DFT results

Compound	Space group	System	Functional	Remark	Result
C2Mn3Zn	P63/mmc, No. 194	neutral C-on-Zn antisite, supercell size: 48 atoms	HSE12	-	electronic density of states near the Fermi level (within about 0.4 eV) 0.230 states/eV per atom; spin polarization around the Fermi energy -6.60 %; total spin magnetic moment of the cell 63.89 μB; maximum local spin moment 3.044 μB
Mn2Na3O6Sb	C2/m, No. 12	Zn substitutional on Mn, 1 of 6 replaced	hybrid DFT (HSE06)	-	energy of substitution 0.96 eV
hexagonal tungsten disilicide	P6222, No. 180	Ba substitutional on W, 1 of 9 replaced	DFT (r2SCAN)	-	cell parameter a 4.726 Å; unit cell dimension c 6.690 Å; mean dopant–neighbour distance over the 10 closest atoms 2.832 Å; per-atom volume change ΔV/V_0 7.566 %
Hf2VSnS8	P2/m	-	vdW-DF-C09	-	magnetic moment per atom 0.08 μ_B/atom
Cu2Ti3O8	C2/m	Zr substituting for Ti (site 1 of 2), 1 in 6	DFT (r2SCAN)	not the ground state	total spin magnetic moment of the cell 4 μB; maximum local spin moment 0.679 μB
BeS2Zn (110)	I-42d, No. 122	7.2 Å thick	DFT (LDA)	-	conduction band minimum below the vacuum level 3.26 eV
Br4I2K2Ti (001)	C2/m, No. 12	12.5 Å thick	DFT (r2SCAN)	-	IP 6.28 eV
Co4Ir4RhTi3	P2/m, No. 10	-	DFT (r2SCAN)	-	calculated density 12.95 g cm⁻³; b-axis lattice constant 3.770 Å; β (conventional cell) 107.6 degrees; mean nearest-neighbour (NN) distance of iridium for a coordination number of 12 2.672 Å
AsInPd3	P1, No. 1	Hg substitutional on In (site 1 of 2), 1 of 6 replaced	DFT (r2SCAN)	-	electronic density of states near the Fermi level (within about 0.4 eV) 0.374 states/eV per atom
CaNi3Sr	P3m1, No. 156	-	DFT (LDA)	doubtful: it includes the strain energy of another functional's geometry	formation energy -0.11 eV/atom
KCeSe4	P4/nbm	(100) surface, 9.4 Å film	DFT (PBEsol)	-	magnetic moment per atom 0.17 μ_B/atom
CoFeGa2	P4/mmm, No. 123	-	DFT (r2SCAN)	-	electronic density of states near the Fermi level (within about 0.4 eV) 0.740 states/eV per atom; spin polarization around the Fermi energy -40.01 %; maximum local spin moment 2.364 μB
Al3As4In3Sb2	C222, No. 21	neutral In vacancy (next to 2 As and 2 Sb), 24-atom cell, chemical potentials of the pure elements	DFT (PBEsol)	doubtful	E_form 2.66 eV
InAl7P2As6	Pm	neutral As-on-P antisite (next to 4 Al), 32-atom cell	DFT (r2SCAN)	-	mean radial shift ⟨Δr⟩ of the defect's first neighbours (negative if inward) 0.051 Å; maximum atomic displacement in the host lattice 0.061 Å
Hf2IrO8Ti	Cmm2, No. 35	-	DFT (r2SCAN)	-	cell volume per atom 11.6 Å^3/atom
Ba2InO6Ru	Fm-3m, No. 225	Sn substitutional on In, 1 of 4 replaced	MACE-MPA-0 (machine-learned potential)	not the ground state	energy of substitution -0.24 eV
Al6CuNi3	P3m1, No. 156	Au substitutional on Cu, 1 of 4 replaced	DFT (PBEsol)	-	energy of substitution -0.19 eV
NiCu2In	P4/mmm	-	hybrid DFT (HSE06)	-	electronic density of states near the Fermi level (within about 0.4 eV) 0.349 states/eV per atom
HNSr (110)	Cmcm, No. 63	12.0 Å thick	SCAN	-	IP 2.96 eV
CuMnSe3Sr	P21/m, No. 11	-	DFT (PBEsol)	-	electronic density of states near the Fermi level (within about 0.4 eV) 0.395 states/eV per atom; spin polarization around the Fermi energy 76.61 %; maximum local spin moment 3.695 μB
IrLa3O7	Cmcm, No. 63	-	SevenNet-0 (machine-learned potential)	-	formation energy -2.68 eV/atom
Sc2Co3Pt	R-3m	-	hybrid DFT (HSE06)	-	electronic density of states near the Fermi level (within about 0.4 eV) 0.380 states/eV per atom; spin polarization around the Fermi energy -35.71 %; maximum local spin moment 1.887 μB
Ca2La3Sn3	P63/mcm, No. 193	neutral Sn vacancy, 32-atom cell, chemical potentials of the pure elements	DFT (LDA)	doubtful: it includes the strain energy of another functional's geometry	E_form 3.18 eV
As2SbSn4	I-42m, No. 121	-	DFT (PBEsol)	-	stiffness matrix element C33 45.42 GPa; stiffness matrix element C44 1.79 GPa; isotropic Poisson ratio (VRH) 0.432